Calculated properties

compound, space group, case, theory, remark, substitution energy [eV]
Mg2HfZrN4, P2/m, "substitutional Bi on the Zr site (BiZr), 1 out of 4", r2SCAN, -, 7.98
CuPN2, I-42d, "Se substituting for N, 1 in 20", PBEsol, -, 4.09
Ti4Fe3Ni, Pmmm, "Ta substituting for Ti (next to 8 Fe), 1 in 16", LDA, doubtful: it includes the strain energy of another functional's geometry, 0.55
Zr3CuAl3Si2, P31m, "substitutional Zn on the Al site (ZnAl), 1 out of 9", PBEsol, -, 0.38
LaThPt4Si4, C2/m, "As substituting for Si (site 2 of 2), 1 in 12", r2SCAN+SOC, doubtful: it includes the strain energy of another functional's geometry, -0.35
Mg2LaSi2, P4/mmm, "substitutional Pb on the Si site (PbSi), 1 out of 16", MACE-MPA-0 (machine-learned potential), -, 1.16
beta-arsenic tritelluride, R-3m, "substitutional Nb on the Te site (NbTe) (6-fold site), 1 out of 21", r2SCAN+D3(BJ), doubtful, 0.90
ScHfRhZn, P4mm, "substitutional Li on the Zn site (LiZn), 1 out of 8", r2SCAN, -, 0.95